Simulation summary

[DFT (r2SCAN)] MnFe2Al3, (101) film, about 8 Å thick ({310} on the underlying cubic axes), with Ga for the outermost Al (remark: doubtful: the cell isn't fully relaxed): vacuum work function = 4.11 eV
[DFT (r2SCAN)] MgAu2Ga intermetallic [P63/mmc], (10-10) face, 7.6 Å thick: vacuum work function = 4.40 eV
[hybrid DFT (HSE06)] TiVAs [P4/nmm], (100) surface, 7.1 Å film (remark: doubtful): vacuum work function = 3.99 eV
[TPSS] PtS2 [Fd-3m], (001) surface, 7.5 Å film: vacuum work function = 5.44 eV
[DFT (PBEsol)] ZrPd4Zn5 intermetallic [P4/mmm], (110) face, 6.5 Å thick: vacuum work function = 4.56 eV
[DFT (r2SCAN)] zirconium tungsten vanadium carbide Zr2WVC4 [R3m], (11-20) face, 7.9 Å thick: vacuum work function = 3.49 eV
[DFT (PBEsol)] DyAl3, (111) film, about 7 Å thick, with Li for the outermost Dy: vacuum work function = 4.01 eV
[TM] SrPtIn intermetallic [Pnma], (010) face, 9.1 Å thick: vacuum work function = 3.20 eV